Calculated properties

Ti3C2 (space group P-3m1); PBEsol; elastic stiffness constant C33 254.9 GPa; elastic stiffness constant C44 44.37 GPa; Poisson's ratio (Hill) 0.296; longitudinal acoustic velocity (polycrystalline average) 7.585 km s⁻¹; transverse sound velocity vt of the polycrystalline aggregate 4.084 km s⁻¹; elastic Debye temperature θD 596.8 K